crystal & symmetry & case & functional & remark & enthalpy of formation [eV/atom] & lab value \\
\hline
FeMn$_5$ & Cmmm, No. 65 & - & MACE-MPA-0 (machine-learned potential) & - & 0.00 & - \\
Au$_2$Ag$_2$Pd & Pmmn, No. 59 & superlattice period 2 + 2 & PET-OMAD-S (machine-learned potential) & - & -0.06 & - \\
SnCrVC & P$\bar{3}$m1, No. 164 & - & MS-B86bl & doubtful: it includes the strain energy of another functional's geometry & -0.14 & - \\
Pb$_2$MgCaP$_4$ & P222$_1$, No. 17 & superlattice period 2 + 2 & r2SCAN meta-GGA & - & -0.26 & - \\
Y$_2$La$_2$GePTe$_2$ & Cmmm, No. 65 & superlattice period 3 + 3 & r2SCAN meta-GGA & - & -1.54 & - \\
Fe$_4$Sc$_4$Si$_3$Ge & Pm, No. 6 & - & DFT (PBEsol) & - & -0.73 & - \\
NbMgCaN$_3$ & C2, No. 5 & - & r2SCAN meta-GGA & - & -1.29 & - \\
antifluorite dimagnesium carbide & - & - & DFT (PBEsol) & - & 0.23 & - \\
ordered ZnS0.25Se0.25Te0.5 & I-4 & - & PET-MAD-S 1.6+D3(BJ) (machine-learned potential) & - & -0.74 & - \\
2H-YCuO2 & P63/mmc & - & HSE06 hybrid DFT & - & -2.59 & - \\
Bi$_2$O$_3$ (bismuth oxide) & P$\bar{3}$m1, No. 164 & - & MS1 & - & -1.07 & Bi2O3 (P21/c): formation enthalpy -138 kcal/mol, or -1.2 eV/atom (298 K) \\
Zr2Mn2GaGeC2 & P3m1 & 2 + 2 superlattice & DFT (PBEsol) & - & -0.43 & - \\
MnSe (manganese selenide) & P6$_3$/mmc, No. 194 & - & MACE-MPA-0 (machine-learned potential) & not the ground state & -0.40 & MnSe (Fm-3m): formation enthalpy -178 kJ/mol \\
Ru$_4$CoMnSb$_2$ & P4/mmm, No. 123 & superlattice period 2 + 2 & PET-OMat-S (machine-learned potential) & not the ground state & 0.10 & - \\
PbGe$_3$C & Imm2, No. 44 & - & r²SCAN-L & doubtful: it includes the strain energy of another functional's geometry & 0.43 & - \\
In$_3$AgSbAsSe$_2$ & Pm, No. 6 & superlattice period 2 + 2 & PET-OMAD-S (machine-learned potential) & - & -0.23 & - \\